Simulation summary

Formula, Symmetry, System, Theory, Remark, Result
Zr5Si3N, #193, "Hf_Zr (8-fold site), sublattice concentration 1/20", r²SCAN+D3(BJ), -, substitutional energy 0.1 eV
NbTi5C6, #164, "V_C⁰ (site 2 of 3), periodic cell with 48 atoms", SG4, -, DOS near E_F (about ±0.4 eV) 0.250 states/eV per atom
MnRuCoSn, F-43m, -, r2SCAN meta-GGA, -, DOS near E_F (about ±0.4 eV) 0.807 states/eV per atom; spin polarization near the Fermi level 20.21 %; maximum local spin moment 3.560 μB
Mg3Au4Zn, #123, "(110) facet, 6.9 Å slab", r²SCAN+SOC, -, WF 4.3 eV
B20 PdAl, -, -, MEAM (force field), -, atomic volume 14 Å3/atom
Pt2CuAl3, #123, -, r2SCAN meta-GGA, -, optical reflectance for 589 nm light 59.44 %; refractive index at 589 nm 2.546; absorption index k at 589 nm 3.541; refractive index at 193 nm 1.932; absorption index k at 193 nm 1.705
CuGeP2, #122, "(110) facet, 7.5 Å slab", DFT (PBEsol), -, DOS near E_F (about ±0.2 eV) 0.331 states/eV per atom
MgLa2Zn, Fm-3m, "neutral Zn-on-Mg antisite, 32-atom cell", MS-B86bl, -, DOS near E_F (about ±0.4 eV) 0.943 states/eV per atom
W3MoSe4Te4, #187, "Se_Mo⁰, 48-site supercell, all Δμ = 0 relative to the elemental phases", PET-OMat-S (machine-learned potential), doubtful: it includes the strain energy of another functional's geometry, formation energy 4.2 eV
Hf4MoGe3, #140, "(101) facet, 9.3 Å slab", HSEsol, -, DOS near E_F (about ±0.2 eV) 0.431 states/eV per atom
full-Heusler TiRu2Ge, -, "(110) facet, 6.4 Å slab", HSE06 hybrid DFT, doubtful, DOS near E_F (about ±0.2 eV) 0.450 states/eV per atom
Cr17SiAl9, I4mm, -, HSE06 hybrid DFT, -, DOS near E_F (about ±0.4 eV) 0.465 states/eV per atom
Zn3SbI3, Pm, "Ge substituting for Sb, 1 in 4", PET-MAD-S 1.6 (machine-learned potential), -, substitutional energy 1.1 eV
Ta2W5, #166, "Mo_W (next to 4 Ta and 4 W), sublattice concentration 1/20", r2SCAN meta-GGA, -, length of lattice vector a 4.521 Å; cell length c 19.43 Å; mean dopant–neighbour distance over the 8 closest atoms 2.758 Å; relative change in volume per atom -0.042 %
Cu12AlAg3, #71, -, DFT (PBEsol), doubtful: it relaxed to a cell whose proportions differ from the given one's by over 8%, enthalpy of formation 0.0 eV atom⁻¹
Ni3InAl2, P4/mmm, "(110) surface, 6.2 Å film", HSE06 hybrid DFT, -, WF 4.7 eV
NiCuAl2, #225, "(110) facet, 8.2 Å slab", DFT-LDA, doubtful, DOS near E_F (about ±0.2 eV) 0.364 states/eV per atom
Zr4PtSi, P4/mcc, "neutral Pt-on-Zr antisite, 24-atom cell", r2SCAN meta-GGA, -, mean radial displacement of the defect's first coordination shell (positive outward) -0.018 Å; largest displacement magnitude among host-lattice atoms 0.218 Å
Ta8Pt, #139, "(100) facet, 9.6 Å slab", optB88-vdW, doubtful: it includes the strain energy of another functional's geometry, surface energy 3.3 J m⁻²
Mg3La4Co2, #10, -, r2SCAN meta-GGA, -, smallest interatomic separation 2.473 Å
monoclinic V6C5, #12, "Vac_C⁰ (site 3 of 3), periodic cell with 33 atoms", HSE06 hybrid DFT, -, DOS near E_F (about ±0.4 eV) 0.398 states/eV per atom
K3AuSn4, Pmmn, "neutral Au vacancy, 32-atom cell", DFT (PBEsol), doubtful, net magnetic moment of the simulation cell (spin only) 0.132 μB; maximum local spin moment 0.022 μB
InGeGaTe3, #156, "Te_i⁰, periodic cell with 24 atoms", DFT-LDA, -, DOS near E_F (about ±0.4 eV) 0.361 states/eV per atom
LaAu2, #74, "(110) facet, 9.8 Å slab", DFT (PBEsol), -, DOS near E_F (about ±0.2 eV) 0.791 states/eV per atom
AlInGa2As4, P-42m, -, GW (G0W0 from PBE), -, theoretical E_gap 1.2 eV
Zr3AlC2 MAX phase, #194, "Ti_Zr (3-fold site), sublattice concentration 1/24", DFT (PBEsol), -, DOS near E_F (about ±0.4 eV) 0.310 states/eV per atom
Pb4Cd3SnSe8, #6, "V_Se⁰ (site 8 of 8), periodic cell with 32 atoms", HLE17, -, theoretical largest energy gap near the Fermi level 0.643 eV; theoretical energy of the lowest unoccupied state relative to the highest occupied state 0.643 eV
Cd4Hg3Se3Te4, Cm, -, r2SCAN meta-GGA, -, theoretical energy of the lowest unoccupied state relative to the highest occupied state 0.000 eV
K6H4ClF, #12, -, r2SCAN meta-GGA, doubtful, harmonic average of the effective mass of holes over crystal directions 3.284 m_0
Y3Cu4Si2, #12, "(001) facet, 7.7 Å slab", r2SCAN meta-GGA, -, WF 3.6 eV
A15 Cr3Rh, -, "Ru_Rh, sublattice concentration 1/8", optB88-vdW, doubtful: it includes the strain energy of another functional's geometry, substitutional energy 0.0 eV
RbMnO4, Pnma, "(001) surface, 11.4 Å film", r²SCAN+SOC, -, CBM depth below vacuum 5.3 eV